Computed values

| Formula | Symmetry | Functional | Result |
|---|---|---|---|
| Nb2Ir2In | #127 | r²SCAN | per-atom electron population of the occupied In(5p) states 2.3; centre of gravity of the occupied In 5p states with respect to the Fermi energy -3.61 eV |
| YCo3GeB | #191 | r²SCAN | per-atom electron population of the occupied Y(4d) states 2.2; centre of gravity of the occupied Y 4d states with respect to the Fermi energy -2.71 eV; per-atom electron population of the occupied Co(3d) states 7.9; centre of gravity of the occupied Co 3d states with respect to the Fermi energy -1.80 eV; per-atom electron population of the occupied Ge(4s) states 1.3; centre of gravity of the occupied Ge 4s states with respect to the Fermi energy -9.59 eV |
| Ba2YFeO5 | P21/c | r2SCAN+U | per-atom electron population of the occupied Ba(5p) states 5.9; normalized first moment of the occupied Ba 5p projected density of states about the VBM -11.10 eV; per-atom electron population of the occupied Y(4d) states 1.3; normalized first moment of the occupied Y 4d projected density of states about the VBM -2.28 eV; per-atom electron population of the occupied Fe(3d) states 5.8; normalized first moment of the occupied Fe 3d projected density of states about the VBM -4.84 eV |
| GeSb2Te4 | Pbam | r2SCAN+rVV10 | per-atom electron population of the occupied Ge(4s) states 1.9; normalized first moment of the occupied Ge 4s projected density of states about the VBM -7.03 eV; per-atom electron population of the occupied Ge(4p) states 2.2; per-atom electron population of the occupied Sb(5s) states 1.9; normalized first moment of the occupied Sb 5s projected density of states about the VBM -9.40 eV; per-atom electron population of the occupied Sb(5p) states 2.8 |
| LaPdAgAl2 | #129 | r²SCAN | per-atom electron population of the occupied Ag(4d) states 9.7; centre of gravity of the occupied Ag 4d states with respect to the Fermi energy -5.61 eV; per-atom electron population of the occupied Al(3p) states 2.2; centre of gravity of the occupied Al 3p states with respect to the Fermi energy -2.52 eV |
| Zr2Ga2Al | #12 | r²SCAN | per-atom electron population of the occupied Zr(4d) states 3.1; centre of gravity of the occupied Zr 4d states with respect to the Fermi energy -1.70 eV; per-atom electron population of the occupied Ga(4s) states 1.0; centre of gravity of the occupied Ga 4s states with respect to the Fermi energy -6.98 eV; per-atom electron population of the occupied Ga(4p) states 2.4; centre of gravity of the occupied Ga 4p states with respect to the Fermi energy -2.89 eV |
| Ca4AgCd3 | #166 | r²SCAN | per-atom electron population of the occupied Ag(4d) states 9.9; centre of gravity of the occupied Ag 4d states with respect to the Fermi energy -4.82 eV; per-atom electron population of the occupied Cd(4d) states 10; centre of gravity of the occupied Cd 4d states with respect to the Fermi energy -8.95 eV |
| Sc2Zn3In | #69 | r²SCAN | per-atom electron population of the occupied In(5p) states 3.2; centre of gravity of the occupied In 5p states with respect to the Fermi energy -2.60 eV |